First-principles data

Q: What does rev-vdW-DF2 give for an ordered monolayer of the carboxylic acid C5H10O2 (R-COOH → RCOO* + H*, R = butyl, H* on a surface anion) on bare wurtzite ZnO(10-10) (2.98 molecules/nm², 1 per cell) (remark: this kind of calculation missed its lab check; such changes were mostly too negative)?
A: The change in work function on coating (the step in the vacuum level, with no band bending) is -0.83 eV.

Q: What does r²SCAN give for an In atom (bonded to 5 O; 3.86 Å from the defect) at an O vacancy (charge +2; the missing O was bonded to 2 Ga and 1 Zn; nearest metals Zn at 2.2 Å, In at 2.5 Å, Ga at 2.7 Å, Ga at 3.0 Å and Zn at 3.2 Å) in amorphous In-Ga-Zn oxide (In:Ga:Zn = 2:3:1) (remark: not checked against measurements; a learned potential made the glass; without the cell's charged background, about 0.2 eV higher per unit of positive charge; with the core hole its sign may differ)?
A: The initial-state In 1s binding-energy shift (relative to its element's mean in the defect-free film) is 0.14 eV and the initial-state In 1s binding-energy shift (relative to the same atom without the defect) is 0.20 eV.

Task: estimate the HSE06 ΔSCF on r²SCAN+rVV10 geometries result for a C atom (bonded to H, 2 C and Ru, and to Hf of the surface; one of 2 alike) of intact adsorbed Ru(EtCp)2 on bare monoclinic-phase HfO2 (001) substrate (θ = 0.95 nm⁻²) (remark: its lab check passed, but had no case like this; the surface is metastable, as it has a lower form; partly dissociated, with a bond stretched by over 18%; a bond of the surface opens).
Answer: core-level C 1s binding energy (from the vacuum level of the adsorbate-free surface, calibrated to one measured line) 290.10 eV

Q: What does GGA-PBEsol give for the band of the torsion of NH2 bonded to Mo (mixed with the skeletal bend at Mo bonded to two Cl, N and two O; wag of NH2 bonded to Mo; one mode per cell) at the reacting site after the step O-MoOCl3* + NH3 → O-MoOCl2(NH2)* + HCl (earlier: MoOCl4 binds at O-H and loses Cl as HCl) on alpha-cristobalite SiO2 (101) surface carrying 4.9 × 10¹⁴ single silanols/cm² (cell area 1.6 nm²) (remark: such values missed their lab check in r2SCAN+rVV10; the product may have lower forms; less sure, as it couples to atoms that were held)?
A: The harmonic wavenumber is 440 cm-1.

Q: What does r²SCAN molecular dynamics give for the recoil ejection of Mo from the surface of surface obtained by adding 4.8 Cl atoms per nm² to bare Mo(110) (surface-normal outward recoil, E_r = 9.989 eV, Mo with 10 Mo-Mo / 2 Mo-Cl bonds to the surface, 1.82 Å below the topmost atom, lateral cell 0.84 nm², 0 K, one trajectory)?
A: The greatest force pulling the Mo back is 6.06 eV/Å, the rise of the Mo at the greatest force is 0.85 Å, the angle of its flight from the normal (as the Mo comes clear) is 46 degrees, the kinetic energy of its lateral motion (as the Mo comes clear) is 0.18 eV, the kinetic energy of the slab (as the Mo comes clear) is 1.66 eV and the largest displacement in the slab (as the Mo comes clear) is 1.36 Å.

Task: estimate the GGA-PBEsol result for a 2-atom In cluster on bare WC(0001), ending in W (lowest form found, unreacted with the surface) (remark: the same calculation in r2SCAN+rVV10 missed its lab check).
Answer: binding energy per atom against isolated adatoms (positive if bound) 0.24 eV, energy to detach one atom as an isolated adatom 0.48 eV and binding energy per atom against free atoms (positive if bound) 3.19 eV

Task: estimate the RPBE result for Ta transport along the (11-21)/[1-100] symmetric tilt grain boundary in hexagonal close-packed Ru (remark: the same calculation in r2SCAN missed its lab check).
Answer: energy of the substitutional Ta above the most stable state of Ta there 0.00 eV and energy of the pair of substitutional Ta and a vacancy on Ru sites above the most stable state of Ta there 1.58 eV

Q: What does HSE06 on r²SCAN geometries give for a Zn atom (bonded to 4 O; 3.69 Å from the defect) (the lower in coupling of 2 such) at an O vacancy holding one H (charge -1; as H on metal; the missing O was bonded to 2 In and 2 Zn; nearest metals Zn at 1.8 Å, Zn at 2.0 Å, In at 2.3 Å, In at 2.7 Å and Zn at 3.4 Å) in indium zinc oxide (amorphous, 1 In per 5 Zn) (remark: such values missed their lab check; a learned potential made the glass; it may ionize in a larger cell; metals trap two of the electrons, and in HSE06 such forms are almost never as stable as charge +1)?
A: The quadrupole coupling C_Q of ⁶⁷Zn is 15.5 MHz.

Q: What does r²SCAN give for the Si-Ca pair (Si_Al–Ca_Al) in α-aluminium oxide [R-3c, no. 167] (most favourable atomic arrangement for each defect charge) (remark: not checked against measurements)?
A: The relaxation volume (charge +1, Fermi level at the valence band top) is 9.3 Å³ and the relaxation volume (charge +1, Fermi level at the conduction band bottom) is 17.2 Å³.

Task: estimate the DD-PBE0 on HSE06 geometries result for F on N's site next to P on N's site in wurtzite GaN [P63mc] (charge +1, spin 1/2, about C1 symmetry) (remark: this charge is never the stable one).
Answer: net spin on all the F atoms 0.11 electrons, net spin on all the Ga atoms 0.54 electrons, net spin on all the N atoms 0.33 electrons and net spin on all the P atoms 0.03 electrons

Task: estimate the r²SCAN result for Mg on Hf's site in amorphous Hf41Si11N48 (mean over sites) (remark: not checked against measurements; a learned potential made the glass).
Answer: substitution energy (against bulk Mg and bulk Hf) 1.36 eV

Task: estimate the ωB97X-D3(BJ) result for the protonolysis reaction YCl3(g) + H2O2(g) → Y(OOH)Cl2(g) + HCl(g).
Answer: Y-O distance (new bond in the first product) 2.11 Å, Y-O Mayer bond order (new bond in the first product) 1.11, Hirshfeld charge on the Y in the first product 0.85 e, H-Cl distance (new bond in the second product) 1.28 Å and H-Cl Mayer bond order (new bond in the second product) 0.99

Q: What does r²SCAN give for a hydroxyl's O at interstitial H (charge +1) in indium zinc oxide (amorphous, 5 In per 1 Zn) (remark: such values missed their lab check; a learned potential made the glass; some sites include a lasting rearrangement of the glass)?
A: The size of the quadrupole coupling C_Q of ¹⁷O (mean over 28 sites) is 4.96 MHz, the size of the quadrupole coupling C_Q of ¹⁷O (lowest of 28 sites) is 2.82 MHz, the size of the quadrupole coupling C_Q of ¹⁷O (highest of 28 sites) is 6.77 MHz, the scatter (1σ) of the size of the quadrupole coupling C_Q of ¹⁷O (over 28 sites) is 1.01 MHz, the size of the quadrupole coupling C_Q of ¹⁷O (mean over the 6 sites where it's bonded to 2 In and 1 Zn) is 5.01 MHz and the size of the quadrupole coupling C_Q of ¹⁷O (mean over the 17 sites where it's bonded to 3 In) is 4.86 MHz.

Q: What does rev-vdW-DF2//r²SCAN+rVV10 give for the reaction NH2(surface) + HF(g) → F(surface) + NH3(g) on F-exchanged β-Si3N4(10-10) (initially 4.5 NH2 and 4.5 NH per nm², 1.5 NH2 per nm² replaced by F) (1.32 nm² surface cell) (remark: not checked against measurements)?
A: The mean reaction energy (from zero up to this coverage) is -1.06 eV and the mean reaction energy (from 0.8 per nm² up to this coverage) is -1.05 eV.

Task: estimate the HSE06 on r²SCAN geometries result for an O atom (bonded to 1 Ga and 3 Zn at 1.85 to 2.08 Å) in gallium zinc oxide (amorphous, 1 Ga per 2 Zn) (sample 6, generated by quenching, no defect introduced) (remark: such values missed their lab check; a learned potential made the glass).
Answer: quadrupole coupling C_Q of ¹⁷O -2.35 MHz

Q: What does ωB97M-V/C-PCM//B3LYP-D4 give for Si–Ge bond cleavage in Si(GeH3)(OH)F-GeH3 (a cluster model of SiGe) by F⁻ in aqueous solution (3 extra explicit H2O, [etchant] = 1 M, associative pathway) (remark: this method missed its lab check; in ωB97M-V/SMD it lies below a neighboring minimum, so is no barrier from that side)?
A: The Gibbs energy of the first transition state relative to the separated reactants (Si-F forms, 25 °C) is 14.3 kJ/mol.

Task: estimate the r²SCAN-D4/SMD//B3LYP-D4 with no outer waters result for the aqueous conversion of [WO(C6H4O2)(C6H5O2)2] (distorted octahedral, singlet, ligand bound by 4 phenolic O and 1 phenolic OH, protonated at coordinated phenolic O and phenolic O) to [WO(C6H5O2)3(OH)] (octahedral, singlet, ligand bound by 3 phenolic O and 1 phenolic OH, protonated at coordinated phenolic O and phenolic O ×2) (balanced by liquid water; ligand, in any protonation state: catecholate) (remark: not checked against measurements).
Answer: standard Gibbs energy change at 25 °C 20.5 kJ/mol

Task: estimate the r²SCAN result for an O atom (bonded to 3 Ga; 3.35 Å from the defect) at an O vacancy holding one H (charge +1; as H on metal; the missing O was bonded to 1 In and 2 Ga; nearest metals Ga at 2.1 Å, In at 2.5 Å, Ga at 2.6 Å, Ga at 3.2 Å and Ga at 3.4 Å) in amorphous In-Ga-Zn oxide (In:Ga:Zn = 1:4:1) (remark: not checked against measurements; a learned potential made the glass; without the cell's charged background, about 0.2 eV higher per unit of positive charge; with the core hole its sign may differ).
Answer: initial-state O 1s binding-energy shift (relative to its element's mean in the defect-free film) -0.32 eV and initial-state O 1s binding-energy shift (relative to the same atom without the defect) 0.10 eV

Task: estimate the r²SCAN result for an O vacancy with added F near the interface of SiO2 on relaxed Si0.25Ge0.75(001) (0.0 Å into the a-SiO2 from interface 1) (remark: one site in one model; its depth differs with its charge; not checked against measurements).
Answer: binding energy (positive if bound) relative to a free F atom (charge 0 before and after) 3.99 eV, binding energy (positive if bound) relative to a free F atom (charge -1 before and after) 6.79 eV, binding energy (positive if bound) relative to a free F atom (Fermi level at mid-gap of Si0.25Ge0.75) 3.99 eV and binding energy (positive if bound) relative to a free F atom (Fermi level at the CBM of Si0.25Ge0.75) 4.23 eV

Task: estimate the r²SCAN result for a free-standing 1.54 nm diameter [001] nanowire of HfSi2 [Cmcm] (42 atoms per repeat, as Hf14Si28, 300 K, current along the wire) (remark: not checked against measurements; partly reconstructed from the ideal cut).
Answer: ballistic conductance 5.68 G₀, ballistic conductance per cross-sectional area 0.235 ×10¹⁵ S/m², ratio to the bulk's ballistic conductance per area 0.564 and ratio to the bulk's conductivity (at the same constant relaxation time) 0.307

Q: What does HISS give for Cl interstitial in amorphous In-Ga-Zn-O (In:Ga:Zn = 2:1:2) (Fermi level at the conduction band edge, relative to ½Cl2) (remark: a learned potential made the glass; not checked against measurements)?
A: The standard deviation over sites of the formation energy (charge -1) is 0.57 eV.

Q: What does PW6B95-D3(BJ)//ωB97X-D3(BJ) give for the reaction IrCl(CO)3(g) + SiHCl3(g) → Ir(SiCl3)(CO)3(g) + HCl(g) (remark: not checked against measurements)?
A: The transition-state enthalpy at 298 K (relative to the separated reactants, singlet path, step 1 of 2) is 45.9 kJ/mol.

Task: estimate the GGA-PBEsol result for an individual Ni adatom on Pt(111) at +3% (tensile) in-plane biaxial strain.
Answer: distance to the nearest Pt atom (at its lowest site) 2.36 Å, height above the clean surface's outermost atom (at its lowest site) 1.49 Å, Bader charge (at its lowest site) 0.31 e, magnitude of its Hirshfeld spin moment (at its lowest site) 0.32 μB and energy in the hcp hollow less that in the fcc hollow 0.108 eV

Q: What does HSE06 (partly with r²SCAN force constants) + T-matrix and Boltzmann transport give for a substitutional Ga impurity at the Sn site (Ga_Sn) in tetragonal rutile stannic oxide (defect charge +1, concentration 1e20 cm⁻³, carrier-phonon scattering not included) (remark: the same calculation in r2SCAN missed its lab check on dopants that give free carriers; the defect's scattering is probably a little low)?
A: The mean phonon-defect scattering rate from the force-constant change alone (1.5 THz) is 2.4 ns⁻¹, the mean phonon-defect scattering rate from the force-constant change alone (2 THz) is 10 ns⁻¹, the mean phonon-defect scattering rate from the force-constant change alone (3 THz) is 91 ns⁻¹, the mean phonon-defect scattering rate from the force-constant change alone (4 THz) is 78 ns⁻¹, the mean phonon-defect scattering rate from the force-constant change alone (6 THz) is 100 ns⁻¹ and the mean phonon-defect scattering rate from the force-constant change alone (8 THz) is 100 ns⁻¹.

Q: What does r²SCAN give for a Ga atom (bonded to 4 O; 3.57 Å from the defect) at an O vacancy holding one H (charge -1; as H on metal; the missing O was bonded to 2 Ga and 1 Zn; nearest metals Ga at 1.4 Å, Ga at 1.6 Å, Zn at 1.7 Å, Zn at 3.2 Å and Zn at 3.3 Å) in amorphous Ga-Zn oxide (Ga:Zn = 1:5) (remark: such values missed their lab check; a learned potential made the glass; it may ionize in a larger cell; metals trap two of the electrons, and in HSE06 such forms are almost never as stable as charge +1)?
A: The quadrupole coupling C_Q of ⁷¹Ga is 26.9 MHz and the field-gradient asymmetry η is 0.54.

Q: What does r²SCAN ΔSCF give for the O atom (of those within 4 Å) whose 1s level changes most at an O vacancy holding two H (charge 0) in indium gallium oxide (amorphous, 1 In per 2 Ga) (remark: not checked against measurements; a learned potential made the glass; some sites include a lasting rearrangement of the glass)?
A: The core-level O 1s binding-energy shift (relative to its element's mean in the defect-free film, mean over 8 sites) is -0.24 eV, the core-level O 1s binding-energy shift (relative to its element's mean in the defect-free film, lowest of 8 sites) is -0.96 eV, the core-level O 1s binding-energy shift (relative to its element's mean in the defect-free film, highest of 8 sites) is 0.58 eV and the scatter (1σ) of the core-level O 1s binding-energy shift (over 8 sites) is 0.47 eV.

Task: estimate the PBEsol ΔSCF on r²SCAN+rVV10 geometries result for a surface O atom (bonded to 2 H and La; donating an H bond to O; 0.1 Å above the adsorbate-free surface's top heavy atom) beside intact adsorbed acetylacetone (enol) on La2O3(0001) (hexagonal, hydroxylated, 10.0 OH/nm²) (θ = 0.83 nm⁻²) (remark: its lab check passed, but had no case like this; one of several forms of this termination; the surface is metastable, as it has a lower form; the substrate's O line converged slowly; at best metastable, as a reacted form is lower; a bond of the surface opens; a little less sure, as it converged slowly).
Answer: core-level O 1s binding-energy shift (relative to the substrate's own line) 4.49 eV

Q: What does ωB97M-V//ωB97X-D3(BJ) give for gaseous Y(NHMe)3 (name: tris(methylamido)yttrium)?
A: The N 2p share of the orbital emptied by vertical ionization is 83 %, the H 1s share of the orbital emptied by vertical ionization is 11 % and the root-mean-square radius of the orbital emptied by vertical ionization is 2.0 Å.

Task: estimate the r²SCAN-D4//ωB97X-D3(BJ) result for the gas-phase DEA channel W(CO)4(thf) + e⁻ → W(CO)4⁻ + THF (thf: tetrahydrofuran) (remark: not checked against measurements).
Answer: thermochemical threshold energy at 0 K -0.57 eV

Task: estimate the r²SCAN+rVV10 on rev-vdW-DF2 geometries result for an ordered monolayer of the phosphonic acid C2H7O3P (R-PO(OH)2 → RPO3H* + ½ H2, R = ethyl) on clean RuAl(110) surface (remark: not checked against measurements; r2SCAN+rVV10's magnetism here may be an artefact; a small difference, which magnifies errors).
Answer: reaction energy per added molecule (on going from 3.19 to 3.99 per nm², negative if favourable) -2.3 eV

Q: What does binary-encounter-Bethe (BEB) theory on G0W0 levels//ωB97X-D3(BJ) give for gaseous Zn(iBu) (name: isobutylzinc) (remark: not checked against measurements)?
A: The electron-impact ionization rate coefficient (Maxwellian electrons, kT = 2 eV) is 8e-16 m³/s, the electron-impact ionization rate coefficient (Maxwellian electrons, kT = 3 eV) is 4.6e-15 m³/s, the electron-impact ionization rate coefficient (Maxwellian electrons, kT = 5 eV) is 2.4e-14 m³/s and the electron-impact ionization rate coefficient (Maxwellian electrons, kT = 10 eV) is 1.1e-13 m³/s.

Q: What does RPBE//rev-vdW-DF2 give for atomic Ir adsorbed on Al/Ir-terminated IrAl(110) precovered with 4.9 AlCl per nm² (surface cell area 1.02 nm²) (remark: the same calculation in rev-vdW-DF2 missed its lab check on clean surfaces; the layer rearranges into a higher form than its reference, and a lower one may exist)?
A: The formation energy (against Ir(s)) is -0.10 eV and the change in adsorption energy from the clean surface (positive if weaker) is -1.63 eV.